At the r²SCAN+rVV10 level, Cr2K2GeSe6 (#12) shows a principal component of the electric field gradient at the potassium site of -2.39 ×10²¹ V/m², a quadrupole asymmetry parameter for potassium of 0.02, a magnitude of C_Q(K) of 3.48 MHz, a frequency of the uppermost K NQR line of 1.74 MHz, a principal component of the electric field gradient at the chromium site of 0.38 ×10²¹ V/m² and a quadrupole asymmetry parameter for chromium of 0.97.

At the DFT (r2SCAN) level, Mg2Ag3Au2 (C2/m) shows a volume per atom of 17.4 Å3/atom.

At the DFT (r2SCAN) level, Cu3BiCs2F12 (#166) shows a DOS at E_F with SOC of 0.10 per eV per atom.

According to r²SCAN shifted to the HSE06 gap, Ir2Ba5O9 (#150) has a calculated optical absorption onset relative to E_g of 0.20 eV, an absorption threshold for vertical transitions at α = 10 μm⁻¹ of 2.58 eV, an α at 589 nm (direct transitions only) of 3.0 per μm and an ideal solar cell efficiency for a 0.5 μm thick absorber with direct absorption only of 24.4 %.

At the DFT (r2SCAN) level, Zn4AuCu3 (#123) shows a bulk modulus K of 134 GPa.

According to DFT (r2SCAN), europium dicarbide (#139) has a shear modulus of 30.1 GPa, a Young's modulus E of 76.9 GPa, a ν of 0.28, a crystallographic density D_x of 5.82 g/cm³, a bulk modulus B of 56.3 GPa and a universal elastic anisotropy index of 8.6.

At the r²SCAN+U+rVV10 level, CsCoFe2Cl8 (P-1) shows a magnitude of C_Q(Co) of 84.8 MHz, a frequency of the uppermost Co NQR line of 18.1 MHz, a principal component of the electric field gradient at the iron site of 10.6 ×10²¹ V/m² and a quadrupole asymmetry parameter for iron of 0.37.

At the DFT (r2SCAN) level, Sr4IrO6 (R-3c) shows a shear modulus of 51.5 GPa, a Young's modulus E of 133 GPa, a ν of 0.29, a crystallographic density D_x of 6.51 g/cm³, a bulk modulus B of 106 GPa and a universal elastic anisotropy index of 0.42.

At the hybrid DFT (HSE06) level, HgCuSI (#33) shows a calculated minimum vertical gap between the valence and conduction bands of 1.80 eV, a calculated band gap in the presence of spin-orbit coupling of 1.74 eV and a calculated E_g^dir (with SOC) of 1.74 eV.

At the r²SCAN shifted to the HSE06 gap level, Hg2CdO2(SO4) (P-1) shows an absorption threshold for vertical transitions at α = 1 μm⁻¹ of 4.18 eV, a calculated optical absorption onset relative to E_g of 1.08 eV, an absorption threshold for vertical transitions at α = 10 μm⁻¹ of 5.25 eV, an α at 589 nm (direct transitions only) of 0.00 per μm and an ideal solar cell efficiency for a 0.5 μm thick absorber with direct absorption only of 0.2 %.

At the DFT (r2SCAN) level, LaScTeO6 (P-31c) shows an electron DOS effective mass of 1.1 m_0, a CB effective density of states at 300 K of 2.9e+19 per cm³, an energy difference between the first and second conduction bands of 0.02 eV, a m_h of 4.2 m_0, a valence-band density-of-states effective mass of 6.8 m_0 and a VB effective density of states at 300 K of 4.5e+20 per cm³.

According to DFT (r2SCAN), Sc8CoSn2 (Immm) has a principal component of the electric field gradient at the cobalt site of 5.03 ×10²¹ V/m², a quadrupole asymmetry parameter for cobalt of 0.43, a magnitude of C_Q(Co) of 51.1 MHz, a frequency of the uppermost Co NQR line of 10.7 MHz, a principal component of the electric field gradient at the tin site of -4.83 ×10²¹ V/m² and a quadrupole asymmetry parameter for tin of 0.03.